At the r2SCAN+U level, Li2Mn2(SO4)3 [Fmm2] (element: Li) shows a calculated band gap after complete Li removal of 0.90 eV.